Compound, Symmetry, Functional, Remark, Result, observed
Ga2HfF6, P-3m1, r2SCAN+rVV10, -, theoretical smallest direct gap 3.13 eV; theoretical band gap in the presence of spin-orbit coupling 2.09 eV, -
zavaritskite (bismuth oxyfluoride), P4/nmm, HSE, -, theoretical smallest direct gap 4.27 eV; theoretical band gap in the presence of spin-orbit coupling 3.33 eV; theoretical smallest direct gap including spin–orbit coupling (SOC) 3.78 eV, "band gap = 3.6 eV (direct), band gap = 3.4 eV"
CdInP2Rb, C2/m, HSE, -, theoretical smallest direct gap 1.22 eV; theoretical band gap in the presence of spin-orbit coupling 1.19 eV, -
Lu4Hf3O12, P-1, r²SCAN, -, theoretical smallest direct gap 4.93 eV; theoretical band gap in the presence of spin-orbit coupling 4.76 eV, -
tetragonal F6KRb2Sc, -, HSE, -, theoretical smallest direct gap 8.88 eV; theoretical band gap in the presence of spin-orbit coupling 8.82 eV, -
SnH2F4, Cc, HSE, -, theoretical smallest direct gap 5.78 eV; theoretical band gap in the presence of spin-orbit coupling 5.67 eV; theoretical smallest direct gap including spin–orbit coupling (SOC) 5.71 eV, -
CoHfKSe3, P2_1/m, r²SCAN, -, theoretical smallest direct gap 0.82 eV; theoretical band gap in the presence of spin-orbit coupling 0.67 eV, -
cesium hexachlorobismuthate(III), C2/c, HSE, -, theoretical smallest direct gap 4.67 eV; theoretical band gap in the presence of spin-orbit coupling 3.70 eV; theoretical smallest direct gap including spin–orbit coupling (SOC) 3.72 eV, -
C26H28N6, P-1, HSE, -, theoretical smallest direct gap 4.51 eV; theoretical band gap in the presence of spin-orbit coupling 4.49 eV, -
Cs2I6TlV, C2/m, r2SCAN+U+rVV10, -, theoretical smallest direct gap 1.08 eV; theoretical band gap in the presence of spin-orbit coupling 0.93 eV, -
BiCl6Cu2Rb, R-3, HSE, -, theoretical smallest direct gap 3.57 eV; theoretical band gap in the presence of spin-orbit coupling 2.57 eV; theoretical smallest direct gap including spin–orbit coupling (SOC) 2.60 eV, -
AcBa2F8K, I-4m2, r²SCAN, -, theoretical smallest direct gap 7.41 eV; theoretical band gap in the presence of spin-orbit coupling 7.28 eV, -
CrCu2S4, P-42m, HSE, -, theoretical smallest direct gap 1.28 eV; theoretical band gap in the presence of spin-orbit coupling 1.13 eV, -
NaCa2Al2(PO4)2(OH)F4·2H2O, P21/m, HSE, -, theoretical smallest direct gap 7.60 eV; theoretical band gap in the presence of spin-orbit coupling 7.60 eV, -
Pm2TbTe6Tl3, C2/m, HSE, 4f levels left out, theoretical smallest direct gap 1.76 eV; theoretical band gap in the presence of spin-orbit coupling 0.81 eV; theoretical smallest direct gap including spin–orbit coupling (SOC) 1.56 eV, -
BaO6TeU, P-31c, r²SCAN, -, theoretical smallest direct gap 1.69 eV; theoretical band gap in the presence of spin-orbit coupling 1.55 eV, -
KO5VZr, C2/c, HSE, -, theoretical smallest direct gap 4.00 eV; theoretical band gap in the presence of spin-orbit coupling 4.00 eV, -
PtS, P42/mmc, GW (G0W0@r2SCAN), -, theoretical smallest direct gap 1.46 eV; quasiparticle residue at the top of the valence band 0.75; Z factor at the conduction band edge 0.78; theoretical band gap in the presence of spin-orbit coupling 1.34 eV; theoretical smallest direct gap including spin–orbit coupling (SOC) 1.37 eV, "band gap = 0.64 eV (thermal gap), optical gap = 0.8 eV (298 K)"
S4VZr, C2/m, HSE, -, theoretical smallest direct gap 0.67 eV, -
C40 CrSi2, P6222, HSE, -, theoretical smallest direct gap 1.61 eV; theoretical band gap in the presence of spin-orbit coupling 1.38 eV, "smallest direct gap = 0.67 eV (optical absorption), band gap = 0.34 eV (300 K, bulk sample)"
Cl8H2RbTc, P-1, HSE, -, theoretical smallest direct gap 0.77 eV, -
BiCl6K3, P2_1/c, HSE, -, theoretical smallest direct gap 5.20 eV; theoretical band gap in the presence of spin-orbit coupling 3.95 eV; theoretical smallest direct gap including spin–orbit coupling (SOC) 4.00 eV, -
Cs2AgU3S8, Cm, HSE, -, theoretical smallest direct gap 0.24 eV, -
Bi2BrO4Yb, P4/mmm, HSE, -, theoretical smallest direct gap 2.71 eV, -